First-principles data

Crystal; Case; Theory; Remark; Segregation energy from a substitutional site in bulk Ru (negative if bound) [eV]
Ti-doped (11-24)[1-100] symmetric tilt GB in hcp Ru; substituting on the most compressed Ru site, one solute atom per 0.65 nm²; r2SCAN meta-GGA; this method missed its lab check; -0.11